At the PBE0-D3(BJ)/SMD//B3LYP-D4 level, the splitting of the Ta–N bond of TaO(OH)$_{2}$-NHTaO(OH)$_{2}$ (a molecular model of the oxidised surface of tantalum nitride) on reaction with HF in water (3 additional explicit water molecules, 1 M etchant, pathway in which the metal first binds the incoming group) (remark: this method missed its lab check; the change with temperature is unreliable; B3LYP-D4 and ωB97M-V disagree, so the saddle may be misplaced; a lower path may exist; the metal has fewer neighbors than in many solids, so may react far more easily than its film; the metal may hold too few waters; ωB97M-V's barriers on metals are below measured ones; forms with a further bridge, which can be much lower, were left out) shows a log10(k$_{Eyring}$/s⁻¹) per bond at 80 °C with 1 mol/L etchant of -6.1. At the r2SCAN-D4/SMD//B3LYP-D4 level, the aqueous cleavage of the Si-O bond of Si(CH3)(OH)2-OSiH3 (a cluster model of a low-k organosilicate) by OH⁻ with N(CH3)4⁺ (3 further explicit waters, etchant at 1 mol/L, its parts already together, associative path) (remark: this method missed its lab check; the change with temperature is unreliable) shows a log10 k (Eyring, per bond, k in s⁻¹, 80 °C, 1 M preassociated etchant) of 3.3.